First-principles data

crystal; case; theory; remark; result
surface reaction MoO2Br2_ads → MoOBr2_ads + O_ads on Mo(110) with 8.0 × 10¹⁴ cm⁻² of preadsorbed O; 1.12 nm² cell; optB88-vdW//rev-vdW-DF2; "the same calculation in rev-vdW-DF2 missed its lab check on clean surfaces' barriers; the barrier may be far too high, as the path may not begin at the reactant's lowest pose; the saddle has no imaginary mode on a rigid slab; the layer rearranges into a higher form than its reference, and a lower one may exist"; "reverse activation barrier from the separately adsorbed products 0.46 eV; energy of the activated complex relative to the reactant in the gas phase -3.15 eV; TS energy shift, covered minus clean surface, gas-referenced 1.88 eV"
the reaction H2* + Cl* → HCl* + H* on Ru(0001) precovered with 6.9 Cl per nm²; 1.02 nm² cell; optB88-vdW//rev-vdW-DF2; "the same calculation in rev-vdW-DF2 missed its lab check on clean surfaces' barriers; an adsorbed state may be short-lived"; reverse activation barrier from the separately adsorbed products 0.82 eV